Computed values

Mn2Y2O5 (Pnnm); PET-OMat, harmonic, on a structure that the potential relaxed and DFT didn't; MLIP-predicted lowest ω_opt(Γ) (< 0 if imaginary) 67 cm^-1; maximum phonon frequency at Γ from a machine-learned interatomic potential (no NAC) 593 cm^-1; lowest phonon frequency at cell-doubling wavevectors from a machine-learning potential (negative if imaginary) 40 cm^-1; most negative phonon frequency (MLIP, 0 if no imaginary modes) 0 cm^-1; highest phonon frequency from a machine-learned interatomic potential 621 cm^-1; average phonon frequency from a machine-learning interatomic potential 285 cm^-1
Pt2Ir3P2 (R-3m); PET-MAD, harmonic, on a structure that the potential relaxed and DFT didn't; MLIP-predicted lowest ω_opt(Γ) (< 0 if imaginary) 61 cm^-1; maximum phonon frequency at Γ from a machine-learned interatomic potential (no NAC) 415 cm^-1; lowest phonon frequency at cell-doubling wavevectors from a machine-learning potential (negative if imaginary) 32 cm^-1; most negative phonon frequency (MLIP, 0 if no imaginary modes) 0 cm^-1; highest phonon frequency from a machine-learned interatomic potential 453 cm^-1; average phonon frequency from a machine-learning interatomic potential 193 cm^-1
AgCrZr2 (P4/nmm); PET-OMat, harmonic, on a structure that the potential relaxed and DFT didn't; MLIP-predicted lowest ω_opt(Γ) (< 0 if imaginary) 5 cm^-1; maximum phonon frequency at Γ from a machine-learned interatomic potential (no NAC) 330 cm^-1; lowest phonon frequency at cell-doubling wavevectors from a machine-learning potential (negative if imaginary) 3 cm^-1; most negative phonon frequency (MLIP, 0 if no imaginary modes) 0 cm^-1; highest phonon frequency from a machine-learned interatomic potential 330 cm^-1; average phonon frequency from a machine-learning interatomic potential 152 cm^-1